Calculated properties

| Formula | Case | Theory | Remark | Hirshfeld spin population per carbonyl ligand (minimum value) | Highest Hirshfeld spin density on any one CO ligand |
|---|---|---|---|---|---|
| gaseous MoBr(CO)3⁺ | triplet, cation of: bromotricarbonylmolybdenum | ωB97X-D3(BJ) | - | 0.11 | 0.20 |
| gaseous Mo(cod)(CO)2⁺ | doublet, cation of: dicarbonyl(1,5-cyclooctadiene)molybdenum | ωB97X-D3(BJ) | - | 0.00 | 0.13 |
| gaseous FeI(CO)3⁺ | quintet, cation of: tricarbonyliodoiron | ωB97X-D3(BJ) | a ground state's spin is unsure | 0.04 | 0.06 |
| gaseous RhMe(CO)4⁻ | doublet, anion of: tetracarbonyl(methyl)rhodium | ωB97X-D3(BJ) | the ion is at best metastable | 0.02 | 0.57 |
| gaseous IrH(CO)3⁺ | doublet, cation of: tricarbonylhydridoiridium | ωB97X-D3(BJ) | - | 0.00 | 0.01 |
| gaseous MoBr(CO)3 | name: bromotricarbonylmolybdenum | ωB97X-D3(BJ) | - | 0.01 | 0.13 |
| gaseous Mo(C4H6)(CO)3⁻ | doublet, anion of: (butadiene)tricarbonylmolybdenum | ωB97X-D3(BJ) | - | -0.01 | 0.20 |
| gaseous Ru(C2Me2)(CO)4⁺ | doublet, cation of: (2-butyne)tetracarbonylruthenium | ωB97X-D3(BJ) | - | 0.06 | 0.08 |